DFT results

crystal & case & theory & remark & activation barrier from the separately adsorbed reactants [eV] \\
\hline
the reaction Rh(acac)(cod)* + O* → Rh(acac)* + cyclo[CH(O)CH2CH2CHCHCH2CH2CH]* on Rh(100) & acac: acetylacetonate, cod: 1,5-cyclooctadiene & optB88-vdW//rev-vdW-DF2 & the same calculation in rev-vdW-DF2 missed its lab check; close to its periodic image, so may depend on the cell's size; only an estimate, as no saddle converged & 2.17 \\
surface step SiH4* + F* → SiH3* + HF* on an Mo(321) slab carrying 10.8 preadsorbed F atoms per nm² & surface cell area 1.11 nm² & optB88-vdW//rev-vdW-DF2 & the same calculation in rev-vdW-DF2 missed its lab check on clean surfaces' barriers; the layer rearranges into a higher form than its reference, and a lower one may exist; an adsorbed state may be short-lived; it may split as it lands & 1.42 \\